Calculated properties

DFT-r2SCAN predicts that the orthorhombic NbNiGe(013) surface (#62) (spin polarisation off) has a WF of 4.39 eV.
DFT-r2SCAN predicts that triclinic In$_{28}$Ga$_{3}$SbO$_{48}$ (#2) has a calculated density of 6.96 g cm⁻³, an energy relative to competing phases of 28 meV/atom and a cohesive energy per atom of 4.51 eV per atom.
DFT-HSE06 gives monoclinic Tm$_{2}$CuGe$_{2}$O$_{8}$ (#8) a calculated density of 7.34 g cm⁻³ and an energy relative to competing phases of 10 meV/atom.
r2SCAN+U+rVV10 predicts that the (210) surface of Ni2GeO4 (Fd-3m) has a γ$_{surf}$ of 2.07 J m⁻².